DFT results

When Bi2TeSe2 in C2/m is calculated with r2SCAN+rVV10 (remark: doubtful: it includes the strain energy of another functional's geometry), the energy of mixing ΔE_mix (reference states: Bi2Te3 and Bi2Se3, both in space group R-3m) is -6.600 meV atom⁻¹.